Calculated properties

- CuPt-ordered InAs₀.₅Sb₀.₅ [No. 160], (11-20) face, 4.5 Å thick layer: DFT (PBE) ionization potential (IP) 4.82 eV
- ordered Sc₀.₇₅Al₀.₂₅N [No. 12], (010) face, 6.2 Å thick layer: DFT (PBEsol) ionization potential (IP) 3.54 eV
- AlCl₃, sheet, at an in-plane biaxial strain of +1%: HSE06@PBE ionization potential (IP) 8.94 eV
- Hf₃Se₄STe, sheet: DFT (PBE) ionization potential (IP) 5.35 eV
- BiSb₃Te₆, sheet: PBE+D3(BJ) ionization potential (IP) 4.24 eV
- β-Si3N4 [P63/m], (0001) surface, 7.3 Å film: r2SCAN meta-GGA ionization potential (IP) 6.00 eV
- HgAg₂SiTe₄ [No. 121], (100) face, 9.4 Å thick layer: r2SCAN meta-GGA ionization potential (IP) 5.40 eV
- PbSb₂Te₄ [No. 166], sheet, 1-layer: rev-vdW-DF2 ionization potential (IP) 5.29 eV